DFT results

* HfZr2TiN4 [Pmm2], point defect Bi_Zr (site 2 of 2), with 25% bismuth: rSCAN density of states within about 0.4 eV of the Fermi energy 0.385 states/eV per atom